Ge3Si5 (Pmm2), +2% biaxial strain in the (001) plane | PBEsol | cell length a: 3.989 Å | lattice constant b: 3.993 Å | unit cell dimension c: 10.84 Å | density: 3.445 g cm⁻³ | nearest-neighbor distance averaged over all atoms: 2.402 Å | minimum first-shell distance around Si: 2.386 Å
Ag3CuNi2Sn2 (P-4m2), +1.6% uniaxial strain along [100], other dimensions held | LDA | electronic density of states near the Fermi level (within about 0.2 eV): 0.476 states/eV per atom